Computed values

formula, symmetry, system, theory, remark, result
(110) W2VSi6 surface, "I4/mmm, tetragonal", d_slab = 9.0 Å, HSE06, doubtful: it includes the strain energy of another functional's geometry, surface energy per unit area 2.55 J m-2
Cr2TiO6, "P-31m, trigonal", -, MS2, -, magnetic moment per atom 0.44 μ_B/atom